First-principles data

compound, symmetry, system, functional, remark, result
α-nickel sulphide, #194, -, LDA, -, density of states N(E) averaged over approximately EF ± 0.4 eV 0.671 states/eV per atom
HfTaC2, #123, "neutral C vacancy (next to 2 Hf and 4 Ta), supercell of 32 atoms", PBEsol, -, density of states N(E) averaged over approximately EF ± 0.4 eV 0.243 states/eV per atom
MoSiC2, #160, "Ga-on-Si substitution, sublattice concentration 1/7", r²SCAN, -, density of states N(E) averaged over approximately EF ± 0.4 eV 0.378 states/eV per atom
Si2CGe, P3m1, "neutral C vacancy (site 1 of 2), 32-atom cell", PBEsol, -, density of states N(E) averaged over approximately EF ± 0.4 eV 0.173 states/eV per atom
orthorhombic TiNiSi, #62, -, PBEsol, -, density of states N(E) averaged over approximately EF ± 0.4 eV 0.533 states/eV per atom
CoPtSi4, #166, "Ga-on-Pt substitution, 14.3% Ga substitution", PBE, -, density of states N(E) averaged over approximately EF ± 0.4 eV 0.234 states/eV per atom
TaNbAsP, Cm, under -0.75% of biaxial strain in the (010) plane (on the ordered crystal's own axes), r²SCAN, -, density of states N(E) averaged over approximately EF ± 0.4 eV 0.206 states/eV per atom
Pt4S3Se5, P3m1, "neutral Pt vacancy (site 2 of 4), 36-atom cell", PBE+D3(BJ), "doubtful: the average over energy may be far from the value at the Fermi level itself, and can even change the other way", density of states N(E) averaged over approximately EF ± 0.4 eV 0.317 states/eV per atom
HfWN, #157, "C-on-N substitution (site 1 of 2), 11.1% C substitution", WC, -, density of states N(E) averaged over approximately EF ± 0.4 eV 0.300 states/eV per atom
LiAg2In2, #166, -, LDA, -, density of states N(E) averaged over approximately EF ± 0.4 eV 0.258 states/eV per atom
B2 IrAl, -, "Fe-on-Al substitution, sublattice concentration 1/16", SCAN, doubtful, density of states N(E) averaged over approximately EF ± 0.4 eV 0.224 states/eV per atom; electron spin polarization in an energy window around EF -20.78 %
romarchite (tin(II) oxide), -, "Sb-on-Sn substitution, 25% Sb-doped, under +0.5% (001) epitaxial strain", LDA, -, density of states N(E) averaged over approximately EF ± 0.4 eV 0.219 states/eV per atom
dinickel boride, #140, -, PBE, -, density of states N(E) averaged over approximately EF ± 0.4 eV 0.618 states/eV per atom
K12C2TeSe, #10, -, PBEsol, -, density of states N(E) averaged over approximately EF ± 0.4 eV 0.616 states/eV per atom; formation energy referenced to the R-3m phases of K6CSe and K6CTe -0.603 meV atom⁻¹
LiCu3, #69, at a (110) biaxial strain of -0.5%, PBE+D3(BJ), -, density of states N(E) averaged over approximately EF ± 0.4 eV 0.322 states/eV per atom
TiSi, Cmmm, -, rSCAN, -, density of states N(E) averaged over approximately EF ± 0.4 eV 0.553 states/eV per atom
Hf3Zr2TiN6, #12, -, PBE, -, density of states N(E) averaged over approximately EF ± 0.4 eV 0.334 states/eV per atom
CsCl-type nickel monoaluminide, -, -, PBE, -, density of states N(E) averaged over approximately EF ± 0.4 eV 0.443 states/eV per atom; highest Gamma-point phonon wavenumber of the calculated cell 344.1 1/cm
TiPt3SSe7, #6, "neutral Se vacancy (site 1 of 7), supercell of 24 atoms", rev-vdW-DF2, -, density of states N(E) averaged over approximately EF ± 0.4 eV 0.296 states/eV per atom
Al4Hf2C5, R-3m, -, LDA, -, density of states N(E) averaged over approximately EF ± 0.4 eV 0.149 states/eV per atom
NaSn5, #113, "In-on-Na substitution, sublattice concentration 1/4", PBEsol, -, density of states N(E) averaged over approximately EF ± 0.4 eV 0.264 states/eV per atom
Ta2WReS8, #25, "neutral Ta vacancy (site 2 of 2), supercell of 24 atoms", LDA, -, density of states N(E) averaged over approximately EF ± 0.4 eV 0.539 states/eV per atom
TiNbMo2, #12, -, r²SCAN, -, density of states N(E) averaged over approximately EF ± 0.4 eV 0.993 states/eV per atom
SnSi2Ge3, #156, "neutral Ge antisite on the Sn site, supercell of 24 atoms", PBEsol, -, density of states N(E) averaged over approximately EF ± 0.4 eV 0.082 states/eV per atom
ordered W0.5Mo0.5C, #164, "In-on-Mo substitution, 25% In substitution", PBE, -, density of states N(E) averaged over approximately EF ± 0.4 eV 0.332 states/eV per atom
RhCo3Ni4Al8, #123, -, PBEsol, -, density of states N(E) averaged over approximately EF ± 0.4 eV 0.514 states/eV per atom
LaLuTe6, -, sheet, RPBE, doubtful, density of states N(E) averaged over approximately EF ± 0.4 eV 0.264 states/eV per atom
Ta4GeC3, #215, "neutral Ta vacancy, supercell of 64 atoms", r²SCAN, -, density of states N(E) averaged over approximately EF ± 0.4 eV 0.399 states/eV per atom
barium iron tantalate, #123, -, revTPSS, -, density of states N(E) averaged over approximately EF ± 0.4 eV 0.178 states/eV per atom; electron spin polarization in an energy window around EF -45.65 %; maximum local spin moment 3.638 Bohr magnetons
Hf2MoSiC4, #156, "Sb-on-Hf substitution (site 1 of 2), sublattice concentration 1/8", r²SCAN, doubtful, density of states N(E) averaged over approximately EF ± 0.4 eV 0.407 states/eV per atom
Mo3ReS6Se2, Cm, -, GFN1-xTB (tight binding), doubtful: it relaxed to a cell whose proportions differ from the given one's by over 8%, density of states N(E) averaged over approximately EF ± 0.4 eV 0.246 states/eV per atom
Ti3AlC, #166, "B-on-C substitution, sublattice concentration 1/7", r²SCAN, -, density of states N(E) averaged over approximately EF ± 0.4 eV 0.604 states/eV per atom